- alpha-Al2O3 (R-3c), La on Al's site next to Y on Al's site, charge +1, spin 1/2, about C1 symmetry, nucleus: Al with 6 O at 1.79 to 2.01 Å, 1.97 Å from the atom with the most spin: HSE06 ²⁷Al quadrupolar coupling constant 4.30 MHz, quadrupolar asymmetry parameter ηQ 0.63, Voronoi spin population of the atom -0.008 electrons, PAW-sphere s spin population of the atom -0.002 electrons, p-projected spin magnetization within the atom's PAW sphere -0.003 electrons, d contribution to the site's PAW-sphere spin magnetisation -0.002 electrons